DFT results

- SrZn2InGa [Imm2]: GGA-PBEsol (remark: without LO-TO splitting) highest phonon wavenumber at q = 0 (without LO–TO splitting) 210 cm^-1